Computed values

Compound; Symmetry; Case; experiment; Theory; Remark; Result
hexagonal SrNi2Cu3; P6/mmm; -; -; DFT (r2SCAN); -; V/N 15 Å³/atom
tetragonal Li2Ca4PNSe2; I4/mmm; -; -; DFT-PBEsol; -; E_form -1.2 eV per atom
tetragonal WNbSi4; P4/nmm; -; -; DFT-PBEsol; -; "electronic density of states near the Fermi level (within about 0.4 eV) 0.235 states/eV per atom; G_VRH 168.0 GPa; aggregate Young's modulus Y (VRH) 396.6 GPa; C11 338.5 GPa; C12 150.3 GPa; C13 104.5 GPa"
orthorhombic Ca2AuZn2; Immm; -; -; hybrid DFT (HSE06); -; calculated bandgap energy 0.0 eV
full-Heusler MnCo2Al; -; +0.8% isotropic strain within the (001) plane; -; HSE12s; doubtful; lowest Γ-point phonon frequency excluding acoustic modes (imaginary reported as negative) 170.8 1/cm
tetragonal Na2CdSnTe4; I-4; -; -; r2SCAN+D3(BJ)-ATM; -; "average electronic part of the relative permittivity 5.751; direction-averaged n(0) 2.398"
BaGa2H6; R3m; -; -; PET-MAD-S 1.6+D3(BJ) (machine-learned potential); -; V/N 16 Å³/atom
monoclinic Al3GaSe6; Cm; -; -; DFT (LDA); -; V/N 26 Å³/atom
Ta2Mo5; I4/mmm; -; -; HISS; -; calculated bandgap energy 0.0 eV
anatase titanium dioxide; -; +0.5% [110] uniaxial strain; unstrained TiO2 (anatase, I41/amd): band gap 3.2 eV (bulk); WC; -; calculated bandgap energy 2.1 eV
NbTa2Mo3; Cmm2; -; -; DFT-PBEsol; without LO-TO splitting; highest optical phonon frequency at Γ 256 1/cm
anti-CdI2-type dititanium oxide; P-3m1; -; -; PET-OMat-S (machine-learned potential); -; V/N 12 Å³/atom